Calculations on ZnGa4As4S (space group R3m) with r²SCAN yield a formation enthalpy of -0.54 eV/atom. Calculations on Ag2MgSiTe4 (space group No. 82) with r²SCAN yield a crystal density of 5.17 g/cm3, an E_compound − E_competing phases of 5 meV/atom and a cohesive energy per atom of 2.99 eV/atom. With r²SCAN, we obtain for In4GeSe4 (space group Pa-3) a net spin moment of 0.00 Bohr magnetons per atom. With Boltzmann equation in r²SCAN, we obtain for ilmenite CdO3Sn a Wigner coherence term as a fraction of the total lattice thermal conductivity at 300 K (r2SCAN, Boltzmann transport) of 2.85 %, a r2SCAN Boltzmann-transport lattice thermal conductivity anisotropy (highest/lowest direction) at 300 K of 1.46, a κ_lat along the lowest-conductivity axis (T = 300 K, BTE, r²SCAN) of 6.38 W/mK, a mean relative phonon linewidth at 300 K (BTE, r2SCAN) of 1.71 % and an average lattice thermal conductivity at 300 K (r2SCAN) of 8.32 W/mK. With HSE, we obtain for N2Nb3 (space group No. 71) (temperature: 300) a 4ph share of the total scattering rate of heat-carrying phonons at 300 K (HSE06 phonon BTE) of 22.7 %, a thermal-conductivity-weighted median phonon mean free path at 300 K from HSE06 BTE calculations of 38.9 nm and a κL enhancement of the isotopically pure crystal over natural abundance at 300 K in HSE06 of 0.7 %. With r²SCAN, we obtain for the Co3GaGe2(11-21) surface (space group No. 191) an E_vac − EF of 4.70 eV. Calculations on the (0001) surface of BaBi2O6 (space group P-31m) with r²SCAN yield an E_surf of 0.68 J/m2. With r²SCAN, we obtain for the Cs4Hg10Pt3(0 0 1) surface (space group No. 139) an E_surf of 0.12 J/m2. Calculations on the Al8CoHf2(1 1 2) surface (space group No. 123) (no spin) with r²SCAN yield an E_vac − EF of 4.31 eV. Calculations on Li2CoO2 (space group P-3m1) with r²SCAN+U (remark: without scattering by spins) yield a r2SCAN+U phonon thermal conductivity in the a direction at 300 K from Boltzmann transport theory of 11.43 W/mK, a lattice contribution to the thermal conductivity along b at 300 K (Peierls–Boltzmann equation, r2SCAN with a Hubbard U correction) of 11.43 W/mK, a lattice thermal conductivity along the c axis at 300 K (BTE, r2SCAN+U) of 10.02 W/mK, a largest principal value of the r2SCAN+U BTE lattice thermal conductivity tensor at 300 K of 11.43 W/mK and an average lattice thermal conductivity of the isotopically pure crystal at 300 K (BTE, r2SCAN+U) of 11.05 W/mK. With r²SCAN, we obtain for Ga2O4Sr (space group No. 14) a bulk modulus K of 83 GPa. With r²SCAN, we obtain for Ti2Sn3 (space group Cmce) a G-modulus of 52 GPa and a Young's modulus of 132 GPa.